First-principles data

* formation of [NbO(C2H4NO2)(C2H5NO2)(OH)2] and H2O from [NbO(C2H4NO2)(OH)2(H2O)] and C2H5NO2 in aqueous solution, ligand, in any protonation state: glycinate: ωB97M-V/SMD//B3LYP-D4 with 12 explicit outer waters plus a DLPNO-CCSD(T) correction found without them (remark: not checked against measurements, and ωB97M-V/SMD's mean absolute error on binding constants is 2.5 log units) log K_eq at 25 °C 2.8